Computed values

| Formula | Symmetry | Theory | Remark | Result |
|---|---|---|---|---|
| LaCo₂As₂ | No. 139 | r2SCAN | - | plasma frequency ωp 3.99 eV; √⟨v_F²⟩ 4.60 ×10⁵ m/s; electrical resistivity times electron MFP 15.0 ×10⁻¹⁶ Ω m²; min. plasma freq. 3.70 eV; max. plasma freq. 4.52 eV; resistivity scaling figure of merit ρλ for the best axis 11.7 ×10⁻¹⁶ Ω m² |
| BaAu₆Sb₂ | No. 123 | r2SCAN | - | antimony 5p occupation number per atom 3.9; antimony 5p band centre (filled states only, Fermi level at zero) -3.54 eV |
| ScZr₂Ru | No. 99 | r2SCAN | - | imaginary part of the dielectric constant due to interband transitions at 3 eV 17; imaginary part of the dielectric constant due to interband transitions at 5 eV 10 |
| YZrSb2 | R-3m | r2SCAN+rVV10 | metallic, and in good metals electrons carry most of the heat | Pugh ratio (K/G) 1.86; P-wave velocity VP 4.63 km s⁻¹; shear wave velocity 2.59 km s⁻¹; mean sound velocity vm 2.89 km s⁻¹; Debye temperature 287 K; amorphous limit of the lattice thermal conductivity 0.61 W/m·K |
| Sc₄Pt₃ | No. 148 | r2SCAN | - | hyperbolic window width 0.00 eV; mean ε2 over 800–2500 nm (interband only, no Drude term) 46 |
| Y2PoS2 | P-3m1 | r2SCAN shifted to the HSE06 gap with spin–orbit coupling | - | ordinary refractive index at 589 nm 3.22; refractive index nc at 589 nm 3.08 |
| NbRhGa₂ | No. 123 | r2SCAN | - | formation energy from the elements -0.51 eV atom⁻¹ |
| MgAl₂(PO₄)₃ | No. 9 | r2SCAN | - | minimum P–O interatomic distance 1.51 Å; minimum Al–O interatomic distance 1.73 Å; minimum Mg–O interatomic distance 1.90 Å |
| Co5Ir | P-62m | r2SCAN | - | mean Bader basin volume V_Bader of Co 10.4 Å3; mean Bader basin volume V_Bader of Ir 16.5 Å3 |
| CoMnO₄ | No. 2 | r2SCAN+U | - | mean Bader basin volume V_Bader of Co 6.6 Å3; mean Bader basin volume V_Bader of Mn 6.5 Å3; mean Bader basin volume V_Bader of O 10.1 Å3 |
| LaAuGe | No. 186 | r2SCAN | - | imaginary part of the dielectric constant due to interband transitions at 3 eV 13; imaginary part of the dielectric constant due to interband transitions at 5 eV 9.3 |
| BiFe(BO3)2 | R-3 | r2SCAN+U | - | mean Bader charge on bismuth atoms 2.09 e; mean Bader charge on iron atoms 2.02 e; mean Bader charge on boron atoms 2.41 e; mean Bader charge on oxygen atoms -1.49 e |